DFT results

Within HSE06, a Cl-on-N substitution (Cl_N) in InN (indium mononitride) is found to have a distance from the Cl atom to its nearest neighbour, In (charge +2) of 2.57 Å and a displacement of the Cl atom from the lattice site (charge +2) of 0.07 Å.
Within HSE06, a Cl-on-As substitution (Cl_As) in InAs (indium monoarsenide) is found to have a distance from the Cl atom to its nearest neighbour, In (charge +2) of 2.81 Å and a displacement of the Cl atom from the lattice site (charge +2) of 0.10 Å.